{"formula": "GeSiTiZr(010) surface", "sg": "P2_1/m", "case": "3.7 Å thick layer", "xc": "GGA-PBEsol", "surface energy σ [J/m2]": 1.95}
{"formula": "ordered Mg0.5Zn0.5O", "sg": "P3m1", "case": "neutral missing Zn atom, 36 atoms per supercell", "xc": "mBJ", "total magnetic moment per cell [μB]": 2, "highest spin moment of any atom [μB]": 0.477}